First-principles data

Compound  Space group  System  Functional  Carbon-13 contact hyperfine coupling [MHz]  b(¹³C) (where A∥ = a + 2b) [MHz]  Voronoi spin population of the atom [electrons]  Atomic s spin population ρ_s (PAW sphere) [electrons]  Atomic p spin population ρ_p (PAW sphere) [electrons]
C  Fd-3m  B on C's site next to interstitial C, charge 0, spin 1/2, about Cs symmetry, nucleus: C with 4 C at 1.44 to 1.58 Å, 2.2 Å from the atom with the most spin, mean of 2 alike  HSE06  70.7  6.28  0.047  0.010  0.029